{"compound": "the gas-phase addition MoO2F2 + Si2H6 → MoO(SiH3O)(SiH3)F2", "method": "transition-state theory with Eckart tunneling on PBE0-D3(BJ)//ωB97X-D3(BJ)", "remark": "not checked against measurements; may be far slower at low pressure", "log10(k_∞/cm³ molecule⁻¹ s⁻¹) at 100 °C": -29.9, "log10(k_∞/cm³ molecule⁻¹ s⁻¹) at 200 °C": -26.7, "log10(k_∞/cm³ molecule⁻¹ s⁻¹) at 300 °C": -24.6, "log10(k_∞/cm³ molecule⁻¹ s⁻¹) at 400 °C": -23.1}